DFT results

r2SCAN+SOC predicts that CuRu5Pt2Zn2 in C2 (remark: doubtful: it includes the strain energy of another functional's geometry) has an alloy formation enthalpy from the C2/c parent compounds Cu<sub>3</sub>PtZn and Ru<sub>3</sub>PtZn of 93.66 meV atom⁻¹.

r2SCAN+D3(BJ) predicts that Pt<sub>3</sub>Ta in Pmmn, no. 59 has an electronic density of states near the Fermi level (within about 0.4 eV) of 0.498 states/eV per atom.

PBEsol+DMFT predicts that Zn substituting for Fe in L10 FePt in P4/mmm (6.25% Zn) has a largest screened d-shell local moment in the paramagnetic phase of 2.753 μB and a largest instantaneous d-shell magnetic moment of 2.934 μB.

HSE06 predicts that the (001) face of Sn<sub>2</sub>PdLa in Cmcm, no. 63 (thickness t = 6.9 Å) (remark: doubtful: it includes the strain energy of another functional's geometry) has a surface energy of 0.94 J/m².

HSE06 predicts that As replacing Pb (As<sub>Pb</sub>) in Pb<sub>2</sub>Pt in I4/mcm, no. 140 (1/16 substitution) (remark: doubtful: it includes the strain energy of another functional's geometry) has an energy of substitution of 0.44 eV.

r²SCAN gives Sn<sub>3</sub>BeRu<sub>8</sub>Cr<sub>4</sub> in Pm-3m, no. 221 (remark: not the ground state) an orbital contribution to the magnetic moment of the most magnetic element of -0.002 μB, an alloy formation enthalpy from the Fm-3m parent compounds CrRu<sub>2</sub>Sn and CrRu<sub>2</sub>Be of 55.96 meV atom⁻¹, a Poisson's ratio (Voigt–Reuss–Hill average) of 0.282, a polycrystalline longitudinal elastic wave velocity v<sub>l</sub> of 5.825 km/s, a transverse acoustic velocity v<sub>T</sub> in polycrystalline form of 3.211 km/s and a Debye temperature from elastic constants of 440.1 K.

PBEsol gives In substituting for Ga in Sc4RhPd2Ga in R-3m (1 in 4) an energy of substitution of 0.50 eV.

r2SCAN+rVV10 gives Fe replacing Pt (Fe<sub>Pt</sub>) (10-fold site) in Pt<sub>7</sub>ZrGe<sub>2</sub> in Fmmm, no. 69 (1/21 substitution) an electronic density of states near the Fermi level (within about 0.4 eV) of 0.302 states/eV per atom, a spin polarization near E<sub>F</sub> of -7.99 %, a total spin moment m<sub>s</sub> of the cell of 2.393 μB and a largest local spin magnetic moment μ<sub>spin</sub> of 2.839 μB.

HSE06 predicts that the (110) face of MoCaO<sub>4</sub> in I4<sub>1</sub>/amd, no. 141 (thickness t = 7.8 Å) has a surface energy of 0.49 J/m².

r2SCAN+rVV10 predicts that the (101) face of Pt<sub>5</sub>Cr in P4/mmm, no. 123 (thickness t = 10.6 Å) has an electronic density of states near the Fermi level (within about 0.2 eV) of 1.133 states/eV per atom, a spin polarization near E<sub>F</sub> of 28.71 % and a largest local spin magnetic moment μ<sub>spin</sub> of 3.313 μB.

HSE06 gives triclinic Cu₂Al₂TeSeS₂ in P1 (remark: doubtful: it includes the strain energy of another functional's geometry) an alloy formation enthalpy from the P-4 parent compounds CuAlSeS and CuAlTeS of 6.275 meV atom⁻¹.

PBEsol gives O replacing F (O<sub>F</sub>) in cubic TiRb<sub>2</sub>F<sub>6</sub> (1/24 substitution) a length of lattice vector a of 8.605 Å, a mean dopant–nearest-neighbour distance of 1.898 Å and a relative change in mean atomic volume of 0.394 %.

PBEsol gives tetragonal SmCo₂Ge₂ in I4/mmm an electronic density of states near the Fermi level (within about 0.2 eV) of 2.009 states/eV per atom, a spin polarization near E<sub>F</sub> of 74.04 % and a largest local spin magnetic moment μ<sub>spin</sub> of 5.519 μB.

WC gives the (110) face of CuPt<sub>5</sub> in C2/m, no. 12 (thickness t = 5.3 Å) (remark: doubtful: it includes the strain energy of another functional's geometry) a surface energy of 2.37 J/m².

r2SCAN+SOC predicts that the (0001) face of PtRh<sub>3</sub> in P6<sub>3</sub>/mmc, no. 194 (thickness t = 6.6 Å) has an electron work function of 5.36 eV.

PBEsol gives Zn<sub>4</sub>C<sub>4</sub>PN<sub>7</sub> in P1, no. 1 (remark: doubtful) a m<sub>h</sub>* (harmonic average over directions) of 1.433 m0.